Computed values

Al8Cu2CoTi in P422 by SevenNet-0 (machine-learned potential) => Voigt–Reuss–Hill shear modulus 12.31 GPa, Hill Young's modulus E_H 35.47 GPa, c11 128.0 GPa, c12 109.8 GPa, c13 84.97 GPa, c33 100.6 GPa